| Crystal | Symmetry | Functional | Remark | Energy relative to the composition-weighted average of Sn2Ge2SSe3 and Sn2Ge2STe3 in their Pm forms [meV/atom] |
|---|---|---|---|---|
| ordered Sn0.5Ge0.5S0.25Te0.5Se0.25 | #6 | PBE0 | doubtful: it includes the strain energy of another functional's geometry | 15.47 |